First-principles data

Fe7Ir (space group No. 229), temperature: 1600 by PET-OMat, by classical dynamics at 300 K -> linear expansion coefficient α at 300 K from uMLIP molecular dynamics 11.7 ×10⁻⁶ K⁻¹